the reaction Rh(EtCp)(CO)2* → Rh(EtCp)(CO)* + CO* on Rh(111) precovered with 10.2 H per nm², 1.57 nm² cell by rev-vdW-DF2 (remark: this method missed its lab check on clean surfaces' barriers) → Ea from the adsorbed reactant 0.02 eV, transition-state level on the energy profile, with the gas-phase reactant as zero -3.09 eV, ΔETS relative to the clean surface (gas-phase reference for both) 0.24 eV
RuOF4* → RuOF3* + F* on Ru(0001) precovered with 5.9 CH3/nm², supercell area of 1.02 nm² by r²SCAN+rVV10//rev-vdW-DF2 (remark: the same calculation in rev-vdW-DF2 missed its lab check on clean surfaces' barriers; the saddle has no imaginary mode on a rigid slab) → Ea from the adsorbed reactant 0.45 eV, ΔETS relative to the clean surface (gas-phase reference for both) 0.53 eV
Ir(CH2CHCH2)(CO)3* dissociation to Ir(CH2CHCH)(CO)3* + H* at the (111) surface of iridium by r²SCAN+rVV10//rev-vdW-DF2 (remark: the same calculation in rev-vdW-DF2 missed its lab check; a bond is so stretched that an adsorbate may be little more than its pieces; a ligand is bound by another atom than usual; the barrier may be far too high, as the path may not begin at the reactant's lowest pose; it probably has a faster way to split) → Ea from the adsorbed reactant 0.59 eV
N(CH3)2* → CH3NCH2* + H* on Al/Cu-terminated θ-CuAl2(101) by r²SCAN+rVV10//rev-vdW-DF2 (remark: the same calculation in rev-vdW-DF2 missed its lab check) → Ea from the adsorbed reactant 1.64 eV
surface dissociation step CH3CH2CH2C* + * → CH3CH2CHC* + H* on Co/Si-terminated CoSi2(110) by r²SCAN+rVV10//rev-vdW-DF2 (remark: the same calculation in rev-vdW-DF2 missed its lab check) → Ea from the adsorbed reactant 0.86 eV
reaction Al(CH3CH(CH2)CH3)2* → Al(CH3CH(CH2)CH3)* + CH3CH(CH2)CH3* on Al/Cu-terminated η2-CuAl(001) (axes b < c < a) by rev-vdW-DF2 (remark: this method missed its lab check) → Ea from the adsorbed reactant 0.27 eV
reaction Si3H8* → SiH3SiH2* + SiH3* on Si-terminated C54-TiSi2(111) precovered with 3.9 (Cp) per nm², supercell area of 1.82 nm² by optB88-vdW//rev-vdW-DF2 (remark: the same calculation in rev-vdW-DF2 missed its lab check on clean surfaces' barriers; it may split as it lands; the layer has a lower arrangement that the search missed; the saddle has no imaginary mode on a rigid slab; the layer rearranges into a higher form than its reference, and a lower one may exist; DFT didn't follow the whole path) → Ea from the adsorbed reactant 2.43 eV
the reaction CH2CH2N(CH2)CH2* → CH2CH2NCH2* + CH2* on Al-terminated Ni2Al3(10-11) by RPBE//rev-vdW-DF2 → Ea from the adsorbed reactant 1.50 eV
elementary step SiCl3OH* → SiCl3* + OH* on the Si-terminated tetragonal WSi2(112) slab bearing 12.9 O per nm², supercell area of 1.24 nm² by rev-vdW-DF2 (remark: this method missed its lab check on clean surfaces' barriers; the surface itself rearranges; it may split as it lands; may include a further rebuilding of the surface; only an estimate, as no saddle converged) → Ea from the adsorbed reactant 1.82 eV
reaction AlH3(N(CH3)3)* → AlH3* + N(CH3)3* on Al-terminated Al3Ta(110) precovered with 17.2 Al per nm², supercell area of 1.4 nm² by r²SCAN+rVV10//rev-vdW-DF2 (remark: the same calculation in rev-vdW-DF2 missed its lab check on clean surfaces' barriers) → Ea from the adsorbed reactant 1.06 eV, transition-state level on the energy profile, with the gas-phase reactant as zero 0.04 eV, ΔETS relative to the clean surface (gas-phase reference for both) 1.17 eV
iodine transfer from adsorbed SiI2CH3 to the Si-terminated HfSi(210) surface (b < c < a setting) to form adsorbed SiICH3 by RPBE//rev-vdW-DF2 → Ea from the adsorbed reactant 0.05 eV
elementary step SiH3N(CH3)2* → SiH2N(CH3)2* + H* on tetragonal MoSi2(112) (Si termination) with (CH3)3CN pre-adsorbed at 2.4 per nm², supercell area of 1.65 nm² by rev-vdW-DF2 (remark: this method missed its lab check on clean surfaces' barriers) → Ea from the adsorbed reactant 1.21 eV, transition-state level on the energy profile, with the gas-phase reactant as zero 0.83 eV
reaction Ni(tmeda)Cl2* → NiCl2* + tmeda* on Al/Ni-terminated NiAl(110) precovered with 11.0 H per nm², 1.64 nm² cell, tmeda: tetramethylethylenediamine by r²SCAN+rVV10//rev-vdW-DF2 (remark: the same calculation in rev-vdW-DF2 missed its lab check on clean surfaces' barriers; only an estimate, as no saddle converged; may be bound too weakly, as this method favours another spin) → Ea from the adsorbed reactant 0.68 eV
dissociation of adsorbed SiI2CH2CHCH2 into adsorbed CH2CHCH2 and SiI2 on Ni/Si-terminated NiSi(010) (lattice parameters b < a < c) by r²SCAN+rVV10//rev-vdW-DF2 (remark: the same calculation in rev-vdW-DF2 missed its lab check; further bonds break past the saddle) → Ea from the adsorbed reactant 1.69 eV
reaction Mo(CH2CHCH2)Cp(CO)2* → Mo(CH2CHCH2)Cp(CO)* + CO* on Mo(321) precovered with 1.8 (Cp) per nm², supercell area of 1.67 nm² by rev-vdW-DF2 (remark: this method missed its lab check on clean surfaces' barriers; an adsorbate's ring lies on the surface, and has nearly left its metal; it may split as it lands) → Ea from the adsorbed reactant 0.48 eV